First-principles data

Ag3Zn3In (0001) (P63/m), 7.0 Å film; DFT-r2SCAN; average nearest-neighbour interatomic distance: 2.735 Å; film thickness (nucleus to nucleus): 5.218 Å; shortest interatomic distance d_min: 2.700 Å
CaZn2AlSi, (100)-cut slab, about 12 Å thick ({100} on the underlying tetragonal axes); DFT-r2SCAN; WF: 3.99 eV
ScAsSe (001) (Pnma), 13.6 Å film; r²SCAN+D3(BJ)-ATM; ionization energy: 4.93 eV
CdIn11Al12N24 (Amm2); DFT-r2SCAN (remark: doubtful: the moment doesn't fit the electron count, so bands are partly filled on this k-mesh); largest on-site spin moment: 0.192 μB
Sr2AlO4 (I4/mmm), (100) surface, 9.4 Å film; SevenNet-l3i5 (machine-learned potential); γ_surf: 0.94 J/m²
AlCl3 (R-3), sheet, 3 layers; r²SCAN+rVV10; ionization energy: 8.26 eV
Cs3Au2Br (101) (P4/mmm), 8.0 Å film; DFT-r2SCAN; E_vac − E_CBM: 1.45 eV
Sc6Sn2S (P-3m1); DFT-PBEsol; formation enthalpy: -0.82 eV/atom